First-principles data

crystal  symmetry  case  functional  result  measured
Ta8AlGaGe2  P422  -  r²SCAN+SOC  V/N 17 Å^3/atom  -
stannite-type Cu<sub>2</sub>ZnGeSe<sub>4</sub>  -  -  HSE06  calculated energy band gap 0.9 eV  Cu2ZnGeSe4 (tetragonal): band gap 1.63 eV
In2GaAsSb2  Cm  -  PET-OMat-S (machine-learned potential)  bulk elastic modulus 50 GPa  -
wurtzite BP  -  -  PET-OMat-S (machine-learned potential)  orientation-averaged phonon thermal conductivity at 300 K 358.1 W/(m·K); phonon thermal conductivity perpendicular to the c-axis at 300 K 377.1 W/(m·K); lattice thermal conductivity κ<sub>L</sub> along c at 300 K 319.9 W/(m·K); κ<sub>l</sub>,avg (300 K, no isotope scattering) 388.9 W/(m·K)  BP (F-43m): thermal conductivity 490 W/(m K); BP (zincblende, F-43m): thermal conductivity 4.6 W/(cm K), or 460 W/(m K)
ordered YInSe<sub>2.5</sub>S<sub>0.5</sub>  Cm  -  PET-OMAD-S+D3(BJ) (machine-learned potential)  heat of formation -1.2 eV/atom  -
Cu<sub>2</sub>MnSiSe<sub>2</sub>Te<sub>2</sub>  Fmm2  -  HSE06  magnetic moment per atom 0.6 μB/atom  -
HfMoWC<sub>2</sub>  R3m  in the HfTiWC<sub>2</sub> lattice  r2SCAN  DOS within ~0.2 eV of E<sub>F</sub> 0.659 states/eV per atom; free-carrier plasma energy averaged over all directions 4.836 eV; ω<sub>p</sub> (basal plane) 4.595 eV; c-axis Drude plasma frequency 5.284 eV; mean ρ<sub>0</sub> × λ over crystal directions 9.028 10⁻¹⁶ Ω m²; in-plane ρλ product 9.676 10⁻¹⁶ Ω m²  -
CaRu<sub>2</sub>S<sub>6</sub>  P-31m  -  MACE-MPA-0 (machine-learned potential)  bulk elastic modulus 72 GPa  -